DFT results

Within rev-vdW-DF2, cubic Cu2ZnPd (No. 225) (remark: doubtful: the cell and its end members may not have kept one structure) is found to have an energy of mixing from CuZn and CuPd in the Pm-3m structure of -62.24 meV/atom.